Computed values

r2SCAN gives Hf3Cu4Ge2 (space group P-62m, No. 189) (+2.4% uniaxial strain along [11-20]) a cell volume per atom of 15.5 Å³/atom.

PBEsol predicts that HfAu2 (space group I4/mmm, No. 139) has a cell volume per atom of 17.9 Å³/atom.

LDA predicts that Ga3AlN4 (space group P3m1) has a cell volume per atom of 10.9 Å³/atom.

PET-MAD-S 1.6 (machine-learned potential) gives HfZr2TaSi4 (space group Pmmm, No. 47) (at 1.5 GPa) a cell volume per atom of 17.2 Å³/atom.

CHGNet 0.3.0 (machine-learned potential) predicts that NiAg (space group Cmmm, No. 65) has a cell volume per atom of 14.6 Å³/atom.

MACE-MPA-0 (machine-learned potential) gives HgBa2Ca2Cu3O8 (space group P4/mmm, No. 123) (+2.4% uniaxial strain along [100]) a cell volume per atom of 15.6 Å³/atom.

PBEsol gives Al6P3As2Sb (space group Cm, No. 8) (remark: doubtful: it relaxed to a cell whose proportions differ from the given one's by over 8%) a cell volume per atom of 22.6 Å³/atom.

AM05 gives WAs2 (space group C2/m) a cell volume per atom of 16.5 Å³/atom.

PET-OMAD-S (machine-learned potential) gives SiGe (space group Cm, No. 8) a cell volume per atom of 21.2 Å³/atom.

SevenNet-l3i5 (machine-learned potential) gives K2ReF4Cl2 (space group P4/mmm, No. 123) (at 1.5 GPa) a cell volume per atom of 20.2 Å³/atom.

vdW-DF2 gives Ge2BiSb3S8 (space group Cm, No. 8) a cell volume per atom of 27.9 Å³/atom.

rev-vdW-DF2 predicts that MnFeP2S6 (space group C2, No. 5) has a cell volume per atom of 19.0 Å³/atom.

PBEsol predicts that CaSc2ZrO6 (space group R32) has a cell volume per atom of 12.2 Å³/atom.

PBE predicts that Pb3S2Se (space group P-3m1) (-0.75% uniaxial strain along [0001]) has a cell volume per atom of 27.9 Å³/atom.

EAM (force field) gives Fe4PtNi3 (space group I4/mmm) a cell volume per atom of 11.4 Å³/atom.

PBEsol gives Ba2ZrPbO6 (space group P4/mmm) a cell volume per atom of 15.1 Å³/atom.